Calculated properties

CsNS3 (R3m) (in the unit cell of FrNS3) was studied in DFT-r2SCAN (remark: without LO-TO splitting), where its highest Γ-point phonon frequency equals 810 cm⁻¹.
Within BLYP, Rb2MnCl4Br2 (I4/mmm) is found to have a formation energy per atom of -1.68 eV atom⁻¹.
La2CuAgPt4Zn4 (P2/m) was studied in SevenNet-0 (machine-learned potential), where its formation energy per atom equals -0.67 eV atom⁻¹.
spinel CdAl2O4 (Fd-3m) (+3% shear strain between [110] and [001]) was studied in BEEF-vdW, where its ΔE vs. the undeformed cell equals 3.132 meV/atom and its stress in shear equals 3.056 GPa.
Within HSEsol, InGa6As5Sb2 (Imm2) (at a pressure of 1.5 GPa) is found to have a computed band gap of 0.58 eV.
MgCd3SeTe3 (P3m1) was studied in LAK, where its computed minimum direct band gap equals 1.085 eV.
Ca3W2N6 (I4/mmm) (-1.2% (001) biaxial strain) was studied in DFT-HSE06, where its atomic volume equals 13.3 Å³/atom.
Within AM05, Ba3Ca3BiSb2H3 (R32) is found to have a formation energy per atom of -0.78 eV atom⁻¹.
Within DFT-r2SCAN, La6Al2O (Fm-3m) (+0.75% uniaxial strain along [110]) is found to have a density of 5.770 g/cc, a ⟨d_NN⟩ of 2.745 angstrom, a distance from aluminum to the closest atom in its first coordination shell of 3.570 angstrom, a longest Al–X distance (X = first-shell neighbor) of 3.604 angstrom and an average strain perpendicular to the loading direction of -0.181 %.
ordered Si0.5Ge0.25Sn0.25 (Cm) (uniaxial strain ε = -1% along [010]) was studied in DFT-r2SCAN, where its unit cell dimension a equals 14.75 angstrom, its unit-cell edge length b equals 4.041 angstrom, its cell parameter along the c axis equals 6.717 angstrom, its density equals 4.133 g/cc, its ⟨d_NN⟩ equals 2.439 angstrom and its distance from silicon to the closest atom in its first coordination shell equals 2.364 angstrom.
CsNa2As (Fm-3m) was studied in DFT-PBEsol, where its m_e* equals 0.08 m₀.
CsRbHfBr6 (I-4) was studied in DFT (LDA) (remark: doubtful), where its m_h* (harmonic average over directions) equals 1.158 m₀.
Within DFT (LDA), Cd2Ga2S5 (P-3m1) is found to have a computed band gap of 0.23 eV.
Within rev-vdW-DF2, Sr2MgS3 (P-3m1) is found to have a formation energy per atom of -2.04 eV atom⁻¹.
Ba3La (Cmmm) was studied in DFT-HSE06, where its formation energy per atom equals 0.13 eV atom⁻¹.
Within LAK, ZrVW4 (F-43m) (in the unit cell of ZrNbW4) is found to have a DOS near E_F (about ±0.2 eV) of 0.545 states/eV per atom.